Calculated properties

HSE06, on r²SCAN+rVV10's cells run on LiLuS2 [R-3m, No. 166] finished: change in the HSE06 band gap for 1% of stretch in the plane = 14 meV
HSE06, on r²SCAN+rVV10's cells run on Tl2Hf3Se4Br6 [P-3, No. 147] finished: change in the HSE06 band gap for 1% of stretch in the plane = 149 meV